tetragonal strontium titanate (I4/mcm), vanadium atom occupying a Ti lattice site, charge -1, spin 1, about C1 symmetry, nucleus: Ti with 6 O at 1.85 to 2.04 Å, 3.87 Å from the atom with the most spin
functional: r2SCAN on HSE06 geometries
remark: some of the distortion may be the host's own
net spin on the atom (in its Voronoi cell): 0.051 electrons

amorphous oxide with a metal composition of In:Ga:Zn = 3:2:1, O atom (bonded to 2 In, 1 Ga and 1 Zn; 3.24 Å from the defect) at an O vacancy (charge 0; the missing O was bonded to 1 In and 2 Ga; nearest metals Ga at 1.5 Å, Ga at 1.7 Å, In at 2.7 Å, Ga at 3.3 Å and Zn at 3.6 Å)
functional: LAK on r2SCAN geometries
remark: such values missed their lab check; a learned potential made the glass; the sign means little, as η is near 1
quadrupole coupling C_Q of ¹⁷O: -2.60 MHz

elementary step HCHO* ⟶ CH$_{2}$* + O* on a Ru(0001) surface precovered with 1,5-cyclooctadiene at 1.3 nm⁻², 1.59 nm² cell, cod: 1,5-cyclooctadiene
functional: harmonic transition-state theory on r2SCAN+rVV10//rev-vdW-DF2
remark: the same calculation in rev-vdW-DF2 missed its lab check on clean surfaces' barriers
log10 of the forward rate constant in s⁻¹ (200 °C): 3.8
log10 of the forward rate constant in s⁻¹ (300 °C): 5.5
log10 of the forward rate constant in s⁻¹ (400 °C): 6.7
log10 of the backward rate constant in s⁻¹ (300 °C, per site at unit coverages): -5.6

*Hf(NH)F$_{2}$ + *H → *Hf(NH)F + *HF on the mixed Hf/N-terminated HfN(100) surface
functional: harmonic transition-state theory on rev-vdW-DF2
remark: this method missed its lab check on barriers; freeing the products takes more than this barrier; a lower minimum lies just before the saddle; a reactant or product has no intact minimum
log10 of the forward rate constant in s⁻¹ (200 °C, per site at unit coverages): -16.1
log10 of the forward rate constant in s⁻¹ (300 °C, per site at unit coverages): -11.0
log10 of the forward rate constant in s⁻¹ (400 °C, per site at unit coverages): -7.4